DFT results

[RPBE] H2Se adsorbed on bare Mo(110), coverage 0.89 per nm², intact (remark: the same calculation in r2SCAN+rVV10 missed its lab check; at best metastable, as a reacted form is lower in r2SCAN+rVV10): adsorption energy (negative if bound) = -0.51 eV
[HSE06-D3//r2SCAN+rVV10] Zr(NEtMe)4 adsorbed on α-cristobalite SiO2(101) with 2.4 OSiMe3 and 2.4 OH per nm², non-dissociative adsorption, θ = 0.61 nm⁻² (remark: not checked against measurements; one of several forms of this termination): adsorption energy (negative if bound) = -0.93 eV
[ωB97M-V//r2SCAN+rVV10] HfCp2Cl2 adsorbed on Si(100)-(2×1), with one Cl on each dimer atom, non-dissociative adsorption, θ = 0.85 nm⁻² (remark: not checked against measurements): adsorption energy (negative if bound) = -0.64 eV
[r2SCAN+rVV10//rev-vdW-DF2] SiF4 adsorbate on a tetragonal MoSi2(112) slab with Si termination and a pre-existing F adlayer of 14.5 atoms nm⁻², slab area 1.24 × 10⁻¹⁴ cm² per cell (remark: the same calculation in rev-vdW-DF2 missed its lab check on clean surfaces; the surface itself rearranges; the layer rearranges into a lower form than its reference; the layer has a lower arrangement that the search missed; may include a further rebuilding of the surface): adsorption energy (negative if bound) = -0.40 eV, change in adsorption energy from the clean surface (positive if weaker) = -0.14 eV
[r2SCAN+rVV10] HNMe2 adsorbed on W(110), with half a layer of O in threefold hollows (2×1), non-dissociative adsorption, θ = 0.88 nm⁻² (remark: not checked against measurements): adsorption energy (negative if bound) = -1.39 eV
[rev-vdW-DF2//r2SCAN+rVV10] WCl5/anatase-TiO2(101), clean surface, non-dissociative adsorption, θ = 0.86 nm⁻² (remark: not checked against measurements): adsorption energy (negative if bound) = -1.80 eV
[r2SCAN+rVV10//rev-vdW-DF2] Al(CH3CH(CH2)CH3)Br2 adspecies on the (111) surface of Al/Sc-terminated Al3Sc (remark: the same calculation in rev-vdW-DF2 missed its lab check): adsorption energy (negative if bound) = -2.15 eV, formation energy (against Al(s), HBr(g), CH4(g) and H2(g)) = -1.52 eV
[ωB97M-V//r2SCAN+rVV10] ZrCl4 on chlorine-terminated monoclinic HfO2(-111) with terminal and bridging Cl densities of 2.3 and 6.9 per nm², non-dissociative adsorption, θ = 0.76 nm⁻² (remark: not checked against measurements): adsorption energy (negative if bound) = -0.66 eV
[HSE06-D3//r2SCAN+rVV10] HNEt2 adsorbed on hydroxylated α-Al2O3(0001), with 15.3 bridging OH per nm², non-dissociative adsorption, θ = 0.73 nm⁻² (remark: not checked against measurements): adsorption energy (negative if bound) = -0.76 eV
[rev-vdW-DF2//r2SCAN+rVV10] PhSH adsorbed on Si0.5Ge0.5(100)-(2×1), with one H on each dimer atom, non-dissociative adsorption, θ = 0.82 nm⁻² (remark: not checked against measurements; one random arrangement of the alloy): adsorption energy (negative if bound) = -0.41 eV
[RPBE//rev-vdW-DF2] cyclo[CH(CH2CH3)CH2CH2CH2CH2](ads) on NiSi2(111), Si-terminated (remark: the same calculation in rev-vdW-DF2 missed its lab check): adsorption energy (negative if bound) = 0.28 eV, formation energy (against CH4(g) and H2(g)) = 5.94 eV
[rev-vdW-DF2] SiMe3(OMe) adsorbed on bare RuO2(110), non-dissociative adsorption, θ = 0.85 nm⁻² (remark: the same calculation in r2SCAN+rVV10 missed its lab check; at best metastable, as a reacted form is lower in r2SCAN+rVV10): adsorption energy (negative if bound) = -1.77 eV